DFT results

r2SCAN predicts that chlorine on the oxygen site (Cl_O) in monoclinic ZrO2 (charge -1, at a 3-fold site of O, C1 symmetry) has an average distance between the defect Cl atom and 2 neighboring Zr atoms of 2.443 Å and a total spin magnetic moment of 0 μB.